clean Mo(110), surface Mo atom (bonded to 10 Mo, and to C of the adsorbate; 0.1 Å above the adsorbate-free surface's top heavy atom; one of 2 alike) beside intact adsorbed CH2, surface coverage 0.89 nm⁻² by RPBE ΔSCF on r²SCAN+rVV10 geometries => binding energy of the Mo 3d5/2 photoemission line (zero at the Fermi level, calibrated using one measured line) 227.76 eV, EB(Mo 3d5/2) − EB(substrate Mo 3d5/2) -0.14 eV